Task: estimate the r2SCAN+rVV10 result for zinc blende ZnO (unstrained).
Answer: mean Zn charge state from Bader partitioning, positive for electron loss 1.28 e and mean O charge state from Bader partitioning, positive for electron loss -1.28 e